Rh2Pd [P-3m1, #164], Zn replacing Pd, on 1 of 9 sublattice sites
functional: r2SCAN meta-GGA
cell length a: 2.704 Å
c-axis lattice parameter: 6.657 Å
average bond length at the dopant site (12 nearest neighbors): 2.703 Å
ΔV_atom/V_atom: -0.406 %

ordered Mg0.25Cd0.25Zn0.5O [R3m, #160]
functional: r2SCAN meta-GGA
cell length a: 3.291 Å
c-axis lattice parameter: 32.94 Å

Y4CBi2 [Fmmm]
functional: r2SCAN meta-GGA
cell length a: 6.852 Å
unit cell dimension b: 6.853 Å
c-axis lattice parameter: 15.95 Å
mass per unit volume: 6.969 g/cm3
mean NN distance: 2.661 Å
mean separation ⟨d⟩ between bismuth and its 9 closest neighbors: 3.366 Å

TiPd7 [C2/m, #12], Au replacing Pd (next to 12 Pd), on 1 of 28 sublattice sites
functional: r2SCAN meta-GGA
cell length a: 5.531 Å
unit cell dimension b: 5.531 Å
c-axis lattice parameter: 8.288 Å
average bond length at the dopant site (12 nearest neighbors): 2.813 Å
ΔV_atom/V_atom: 0.562 %

Nb2C [Pnma], B substituting for C, 1 in 8
functional: r2SCAN meta-GGA
cell length a: 10.97 Å
unit cell dimension b: 3.113 Å
c-axis lattice parameter: 4.985 Å
average bond length at the dopant site (6 nearest neighbors): 2.233 Å
ΔV_atom/V_atom: 0.763 %

Cd3Hg2ZnTe6 [P1, #1]
functional: DFT (PBEsol)
cell length a: 4.539 Å
unit cell dimension b: 9.100 Å
c-axis lattice parameter: 10.15 Å

HfPdCuGa [F-43m, #216]
functional: r2SCAN meta-GGA
cell length a: 6.271 Å

CaNiCN, (100)-oriented film, with a thickness of about 9 Å, orientation given in the ordered crystal's own axes
functional: DFT (PBEsol)
cell length a: 3.424 Å
unit cell dimension b: 7.359 Å
mean NN distance: 1.754 Å
height difference Δz between the highest and lowest atoms: 6.927 Å

CsAu3S2 [P-3m1, #164], P replacing S, on 1 of 12 sublattice sites
functional: HSE06 hybrid DFT
cell length a: 6.469 Å
c-axis lattice parameter: 5.562 Å
average bond length at the dopant site (3 nearest neighbors): 2.268 Å
ΔV_atom/V_atom: 1.604 %

Ba2LaFe3O9 [P-3m1, #164]
functional: r2SCAN meta-GGA
cell length a: 5.559 Å
c-axis lattice parameter: 6.781 Å

Fr4AuBr3 [Cmmm, #65]
functional: HSE06 hybrid DFT
cell length a: 10.63 Å
unit cell dimension b: 15.02 Å
c-axis lattice parameter: 5.307 Å

FePtSb6 [C2/m, #12], Ni replacing Pt, on 1 of 4 sublattice sites
functional: r2SCAN meta-GGA
cell length a: 13.02 Å
unit cell dimension b: 9.197 Å
c-axis lattice parameter: 9.208 Å
average bond length at the dopant site (6 nearest neighbors): 2.588 Å
ΔV_atom/V_atom: -1.048 %

tetragonal scheelite BVO [I4_1/a, #88], Cr replacing vanadium, on 1 of 4 sublattice sites
functional: r2SCAN meta-GGA
cell length a: 5.115 Å
c-axis lattice parameter: 11.64 Å
average bond length at the dopant site (4 nearest neighbors): 1.707 Å
ΔV_atom/V_atom: -0.091 %

ordered In0.75Ga0.25Se [Pm, #6]
functional: r2SCAN+D3(BJ)
cell length a: 6.856 Å
unit cell dimension b: 3.951 Å
c-axis lattice parameter: 8.629 Å
mass per unit volume: 5.379 g/cm3
mean NN distance: 2.569 Å
lattice parameter β (conventional cell): 105.4 degrees

FrScSe2 [P6_3/mmc, #194], Cs replacing Fr, on 1 of 8 sublattice sites
functional: r2SCAN meta-GGA
cell length a: 4.062 Å
c-axis lattice parameter: 16.79 Å
average bond length at the dopant site (6 nearest neighbors): 3.592 Å
ΔV_atom/V_atom: -0.345 %

ordered TaW0.5Mo0.5N2 [P3m1, #156], As replacing N (next to 6 Ta), on 1 of 16 sublattice sites
functional: r2SCAN meta-GGA
cell length a: 2.933 Å
c-axis lattice parameter: 11.71 Å
average bond length at the dopant site (6 nearest neighbors): 2.403 Å
ΔV_atom/V_atom: 4.439 %